Simulation summary

Compound & Space group & Case & Functional & ⁶⁹Ga quadrupole coupling constant [MHz] & net spin within the atom's Voronoi cell [electrons] \\
\hline
wurtzite GaN & P63mc & As on N's site next to a vacancy of N, charge 0, spin 1/2, about Cs symmetry, nucleus: Ga with 3 N at 1.95 to 1.97 Å and 1 Ga at 2.61 Å, 3.21 Å from the atom with the most spin & DD-PBE0 on HSE06 geometries & 20.6 & 0.099 \\